Calculated properties

BaNa9 intermetallic in P-6m2 by PET-OMat-S (machine-learned potential) → volume 40.0 Å³/atom